{"formula": "Co3C", "sg": "Pnma", "case": "(010) surface, ending in Co over CoC", "xc": "DFT-r2SCAN", "Co magnetic moment (topmost sites, within atomic spheres) [μB]": 1.58}